First-principles data

amorphous HfO2 with 6.7 OH per nm², reaction O-H* + Hf(NMe2)4 → O-Hf(NMe2)3* + HNMe2 (Hf(NMe2)4 = tetrakis(dimethylamido)hafnium) at a full inhibitor layer of 1-hexyne (bound by BuCCH + OH* → C6H9* + H2O; 5.0 per nm²), 1.19 nm² cell, gas at 10 Pa
functional: transition-state theory on ωB97M-V//r²SCAN+rVV10
remark: not checked against measurements; from a constrained structure, not a true saddle; one patch of a glass that a learned potential made; the final products' energy is unknown; with estimated vibrations
log10 of the net rate per site in s⁻¹, ignoring competing reactions (150 °C): -58.0
log10 of the net rate per site in s⁻¹, ignoring competing reactions (250 °C): -47.9
log10 of the net rate per site in s⁻¹, ignoring competing reactions (350 °C): -41.1

bare TiN(100), reaction [CH3O3S]* + MoCl5 → Cl* + [CH3O3S]MoCl4* at a full inhibitor layer of methanesulfonic acid (bound by MeSO3H → CH3SO3* + ½ H2; 5.6 per nm²), 1.78 nm² cell, gas at 10 Pa
functional: transition-state theory on optB88-vdW//r²SCAN+rVV10
remark: not checked against measurements; from a constrained structure, not a true saddle; the adsorbed precursor is ionized, so this holds only at about one per cell; the final products' energy is unknown; with estimated vibrations
log10 of the net rate per site in s⁻¹, ignoring competing reactions (250 °C): -38.0
log10 of the net rate per site in s⁻¹, ignoring competing reactions (400 °C): -30.1
log10 of the net rate per site in s⁻¹, ignoring competing reactions (550 °C): -25.0

bare W(110), reaction HfCp(NMe2)3 → Hf(C5H5)(NMe2)2* + NMe2* (HfCp(NMe2)3 = (cyclopentadienyl)tris(dimethylamido)hafnium) at a full inhibitor layer of (dimethylamino)dimethyl(octyl)silane (bound by SiMe2(nOct)(NMe2) → SiC11H26N* + CH3*; 1.3 per nm²), 1.48 nm² cell, gas at 10 Pa
functional: transition-state theory on rev-vdW-DF2//r²SCAN+rVV10
remark: not checked against measurements; an unconfirmed saddle; the inhibitors move aside, over an unknown barrier; the product can fall back, so it assumes a further step that takes 1 s; with estimated vibrations
log10 of the net rate per site in s⁻¹, ignoring competing reactions (150 °C): -28.2
log10 of the net rate per site in s⁻¹, ignoring competing reactions (250 °C): -26.7
log10 of the net rate per site in s⁻¹, ignoring competing reactions (350 °C): -25.6

amorphous SiO2 surface bearing 4.1 OH groups per nm², reaction [C6H5O]* + HfCl4 → Cl* + [C6H5O]HfCl3 at a full inhibitor layer of phenol (bound by phenol + OH* → C6H5O* + H2O; 4.1 per nm²), less one molecule per cell,, supercell area 1.45 nm², p_gas = 10 Pa
functional: transition-state theory on ωB97M-V//r²SCAN+rVV10
remark: not checked against measurements; an unconfirmed saddle; one patch of a glass that a learned potential made; the slab has a lower form; with estimated vibrations
log10 of the net rate per site in s⁻¹, ignoring competing reactions (150 °C): -8.1
log10 of the net rate per site in s⁻¹, ignoring competing reactions (250 °C): -6.8
log10 of the net rate per site in s⁻¹, ignoring competing reactions (350 °C): -5.9